We ran DFT-PBE on Ba2ZrTiO6 in Fm-3m and found that its density is 6.029 g/cm³, its mean distance to the nearest neighbour is 2.199 Å, its lattice constant a is 8.250 Å and its shortest distance from Ti to another atom is 2.005 Å.
We ran DFT-PBE on half-Heusler TbNiSb in F-43m and found that its density is 8.653 g/cm³, its mean distance to the nearest neighbour is 2.766 Å, its lattice constant a is 6.387 Å and its mean distance from the Tb site to its 4 nearest neighbours is 2.766 Å. When it is measured, a = 6.304 Å (MgAgAs type (half-Heusler)).
When elpasolite caesium lithium yttrium chloride (uniaxial strain ε = -1% along [110]) is calculated with DFT (r2SCAN), the density is 3.318 g/cm³, the mean distance to the nearest neighbour is 2.820 Å, the shortest distance from Y to its first shell of neighbours is 2.631 Å, the longest distance from Y to its first shell of neighbours is 2.635 Å and the mean transverse strain is 0.267 %. Experimentally, unstrained Cs2LiYCl6 (Fm-3m) has a density of 3.31 g/cm³.
When δ-titanium(III) nitride (uniaxial strain ε = +0.75% along [110]) is calculated with DFT-PBEsol, the density is 5.500 g/cm³, the mean distance to the nearest neighbour is 2.101 Å, the shortest distance from N to its first shell of neighbours is 2.101 Å, the longest distance from N to its first shell of neighbours is 2.108 Å and the mean transverse strain is -0.174 %. Experiment gives unstrained TiN (face-centred cubic, Fm-3m) a density of 5.4 g/cm³ (298 K).